Tl2Al2SeTe3 (P3m1)
functional: r²SCAN+rVV10
calculated electronic band gap: 0.17 eV

monoclinic AuSnIn₂ (No. 6)
functional: HSEsol
remark: doubtful: it relaxed to a cell whose proportions differ from the given one's by over 8%
calculated electronic band gap: 0.00 eV

CaFe2Al3 (P4/mmm)
functional: HSE06
cell volume per atom: 16.7 Å³ per atom

tetragonal Fr₂PbCl₄ (No. 139)
functional: HSE06
minimum optical phonon frequency ω_min at the Γ point (imaginary modes negative): 11.57 cm^-1

orthorhombic NbRuRhPt (No. 47)
functional: HSE06
remark: doubtful: it includes the strain energy of another functional's geometry
heat of formation: -0.67 eV/atom

tetragonal CaRu₂Ge₂ (No. 139)
functional: HSE06
mean density of states in a window of roughly ±0.2 eV centred on E_F: 0.224 states/eV per atom

LiTiPdGa (F-43m)
functional: r2SCAN
m_e*: 2.39 mₑ

tetragonal Ga₅PAs₄ (No. 82)
functional: PBEsol
cell volume per atom: 22.1 Å³ per atom